With r²SCAN, we obtain for Mg migration by the vacancy mechanism in Ru2Al3 in I4/mmm (on Ru's site, paired with a vacancy of Ru) a m_Mg at the TS of 0 Bohr magnetons, a relaxation volume at the saddle point of 11.5 Å^3, a shortest Mg-Al interatomic distance at the saddle point of 2.67 angstrom and a shortest Mg-Ru interatomic distance at the saddle point of 2.95 angstrom.
Calculations on substitutional Mg in hafnium (Hf) in P6$_3$/mmc with r²SCAN yield a local magnetic moment on Mg of 0 Bohr magnetons, a relaxation volume of -1.6 Å^3 and a shortest magnesium-hafnium distance of 3.13 angstrom.